First-principles data

1. amorphous indium gallium zinc oxide (In:Ga:Zn = 1:3:2 in atomic ratio) with interstitial hydrogen, independent structural model 5 with 168 atoms: HSE06 (relaxed in HSE06) + transition-state theory with r2SCAN prefactors (remark: a learned potential made the glass; the activation energy is too high, to judge by measurements) log10 of the defect diffusion coefficient in cm²/s for charge state +1 at 100 °C -20.6, log10 of the defect diffusion coefficient in cm²/s for charge state +1 at 200 °C -16.5, log10 of the defect diffusion coefficient in cm²/s for charge state +1 at 300 °C -13.8, log10 of the defect diffusion coefficient in cm²/s for charge state +1 at 400 °C -12.0
2. H interstitial in amorphous InGaZnO<sub>4</sub> (cooling rate 3 K/ps), independent structural model 4 with 168 atoms: HSE06 (relaxed in HSE06) + transition-state theory with r2SCAN prefactors (remark: a learned potential made the glass; the activation energy is too high, to judge by measurements) log10 of the defect diffusion coefficient in cm²/s for charge state +1 at 100 °C -17.7, log10 of the defect diffusion coefficient in cm²/s for charge state +1 at 200 °C -14.3, log10 of the defect diffusion coefficient in cm²/s for charge state +1 at 300 °C -12.0, log10 of the defect diffusion coefficient in cm²/s for charge state +1 at 400 °C -10.4